HSE06 run on wurtzite ZnO (P63mc), N on O's site next to a vacancy of Zn, charge +1, spin 1, about C1 symmetry, nucleus: Zn with 3 O at 1.92 to 1.95 Å and 1 N at 2.14 Å, 2.14 Å from the atom with the most spin finished: quadrupole coupling eQVzz/h of ⁶⁷Zn = 30.2 MHz, field-gradient asymmetry η = 0.21, net spin on the atom (in its Voronoi cell) = 0.054 electrons, net s spin on the atom (in its PAW sphere) = 0.009 electrons, net p spin on the atom (in its PAW sphere) = 0.022 electrons, net d spin on the atom (in its PAW sphere) = 0.017 electrons